Simulation summary

1. ZnBi2 (P-3m1): DFT-PBEsol average Fermi velocity 7.708 10⁵ m/s
2. TaMoIrRh (Pmmm): DFT-PBEsol (remark: doubtful) average Fermi velocity 5.611 10⁵ m/s
3. TaMo (Fd-3m), at the lattice parameters of WMo: DFT-PBEsol (remark: doubtful) average Fermi velocity 7.526 10⁵ m/s
4. NbPt3 (I4/mmm), +1.2% biaxial strain in the (001) plane: vdW-DF3-opt1 average Fermi velocity 4.446 10⁵ m/s
5. InPbTe2 (P4/mmm): mBEEF (remark: doubtful) average Fermi velocity 5.811 10⁵ m/s
6. Sr2PtGe (R3m): DFT-PBEsol (remark: doubtful) average Fermi velocity 3.142 10⁵ m/s
7. AgCu (P4/mmm), +1% [100] uniaxial strain: DFT-r2SCAN (remark: doubtful) average Fermi velocity 12.46 10⁵ m/s
8. silver selenide (P-3m1): optPBE-vdW (remark: doubtful) average Fermi velocity 3.827 10⁵ m/s
9. In2NAs (R3m): DFT (LDA) (remark: doubtful) average Fermi velocity 3.591 10⁵ m/s
10. IrCo3 (Pm-3m), at the lattice parameters of IrPd3: WC average Fermi velocity 2.458 10⁵ m/s, DOS spin polarization near EF -63.49 %, highest spin moment of any atom 2.027 Bohr magnetons
11. titanium monosilicide (P4/mmm), at the lattice parameters of TiAl: SCAN average Fermi velocity 4.621 10⁵ m/s
12. silver indium sulfide (P3m1): WC (remark: doubtful) average Fermi velocity 2.629 10⁵ m/s
13. V2MoNi (P4/mmm), external pressure of 3 GPa: DFT-HSE06 (remark: doubtful) average Fermi velocity 2.869 10⁵ m/s
14. MgInSnSb (P4mm), at the lattice parameters of MgInSnBi: DFT-HSE06 average Fermi velocity 9.857 10⁵ m/s
15. rock-salt ZrS (Fm-3m): DFT-r2SCAN average Fermi velocity 8.084 10⁵ m/s, total energy with respect to the P4/nmm structure 103.8 meV/atom
16. TaZnGa2 (P4/mmm): BEEF-vdW (remark: doubtful) average Fermi velocity 5.953 10⁵ m/s
17. Cu3Au-type Ni3Sn, -1.2% [001] uniaxial strain: DFT-r2SCAN average Fermi velocity 1.540 10⁵ m/s, strain energy per atom 0.962 meV/atom, uniaxial tensile stress (negative in compression) -1.986 GPa
18. Zr2SnB (R-3m): DFT-r2SCAN (remark: doubtful) average Fermi velocity 6.058 10⁵ m/s
19. AuSbTe2 (Cmmm): DFT (LDA) (remark: doubtful) average Fermi velocity 8.932 10⁵ m/s
20. CoNiAs (F-43m): HSEsol average Fermi velocity 4.844 10⁵ m/s
21. In2AsP (P4/mmm), shear strain of +1.5% between the [001] and [110] directions: BEEF-vdW (remark: doubtful) average Fermi velocity 6.070 10⁵ m/s
22. TiIr (Pm-3m): DFT (LDA) (remark: doubtful) average Fermi velocity 2.910 10⁵ m/s
23. MgZnGa (I4mm): DFT (LDA) (remark: doubtful) average Fermi velocity 11.53 10⁵ m/s
24. V2PdLi (P4/mmm): DFT-r2SCAN (remark: doubtful) average Fermi velocity 3.338 10⁵ m/s